La3LuZr4O14 [R-3m] | r2SCAN shifted to the HSE06 gap | long-wavelength index of refraction 2.03 | high-frequency relative permittivity 4.14 | real part of the complex refractive index at 589 nm 2.07 | long-wavelength Δn 0.001 | birefringence value (Δn) at λ = 589 nm 0.002 | Abbe coefficient 40
Ag3Cl8Nb [C222] | r2SCAN+rVV10 shifted to the HSE06 gap | long-wavelength index of refraction 2.20 | high-frequency relative permittivity 4.85 | real part of the complex refractive index at 589 nm 2.72 | long-wavelength Δn 0.215 | birefringence value (Δn) at λ = 589 nm 0.989 | photon energy hν at the 1 per micron onset of direct absorption 1.96 eV
CaAuF5 [P-1] | r2SCAN shifted to the HSE06 gap | long-wavelength index of refraction 1.54 | high-frequency relative permittivity 2.37 | real part of the complex refractive index at 589 nm 1.56 | long-wavelength Δn 0.185 | birefringence value (Δn) at λ = 589 nm 0.201 | Abbe coefficient 45
CsRbZn2Sb2 [P-3m1] | r2SCAN+rVV10 shifted to the HSE06 gap | long-wavelength index of refraction 2.96 | high-frequency relative permittivity 8.77 | real part of the complex refractive index at 589 nm 3.38 | long-wavelength Δn 0.995 | birefringence value (Δn) at λ = 589 nm 1.275 | photon energy hν at the 1 per micron onset of direct absorption 1.27 eV
BiPtO3 [P21/m] | r2SCAN shifted to the HSE06 gap | long-wavelength index of refraction 2.88 | high-frequency relative permittivity 8.32 | real part of the complex refractive index at 589 nm 3.21 | long-wavelength Δn 0.024 | birefringence value (Δn) at λ = 589 nm 0.072 | photon energy hν at the 1 per micron onset of direct absorption 2.32 eV
NiO7P2Zn [P-1] | r2SCAN+U shifted to the HSE06 gap | long-wavelength index of refraction 1.72 | high-frequency relative permittivity 2.97 | real part of the complex refractive index at 589 nm 1.74 | long-wavelength Δn 0.029 | birefringence value (Δn) at λ = 589 nm 0.030 | Abbe coefficient 66
CaLaGa3OS6 [P21] | r2SCAN shifted to the HSE06 gap | long-wavelength index of refraction 2.23 | high-frequency relative permittivity 4.98 | real part of the complex refractive index at 589 nm 2.32 | long-wavelength Δn 0.088 | birefringence value (Δn) at λ = 589 nm 0.101 | Abbe coefficient 20
AtBa2Br3 [P-4m2] | r2SCAN+rVV10 shifted to the HSE06 gap | long-wavelength index of refraction 1.86 | high-frequency relative permittivity 3.47 | real part of the complex refractive index at 589 nm 1.91 | long-wavelength Δn 0.004 | birefringence value (Δn) at λ = 589 nm 0.005 | Abbe coefficient 28